Formula  Symmetry  System  Theory  Result
Cu  Fm$\bar{3}$m  substitutional Y (Cu site) at the 1/2⟨110⟩ dislocation of edge character, Burgers vector 1/2⟨110⟩, line along ⟨112⟩, glide plane (111), one defect per 8.7 Å of line  GGA-PBEsol  distance from Y to its nearest atom (in the bulk) 2.66 Å; Löwdin charge of Y (in the bulk) -0.80 e
Ru  P6$_{3}$/mmc  Y_Ru at the prismatic ⟨a⟩ edge dislocation, Burgers vector 1/3⟨11-20⟩, line along [0001], glide plane (1-100), one defect per 8.5 Å of line  GGA-PBEsol  distance from Y to its nearest atom (at the core) 2.74 Å; Löwdin charge of Y (at the core) -0.08 e; distance of its best site from the core's centre 1.6 Å; excess Voronoi volume of its best site in the clean core 21.2 %